r2SCAN+U+rVV10 gives FeF2·2H2O [#12] a mean Bader charge on iron atoms of 1.59 e, a mean Bader charge on oxygen atoms of -1.27 e, a mean Bader charge on hydrogen atoms of 0.65 e and a mean Bader charge on fluorine atoms of -0.81 e.
DFT-r2SCAN predicts that Ga3Cu4PdLa2 [#115] has an unscreened plasma energy of the conduction electrons of 4.43 eV, a lowest principal unscreened plasma frequency of 3.30 eV, a lowest bulk plasmon energy of 12.89 eV, a −ε1/ε2 at 633 nm of 0.58, a solar-weighted absorptance of an optically thick sample of 35 % and a T_lum (film thickness 10 nm) of 35 %.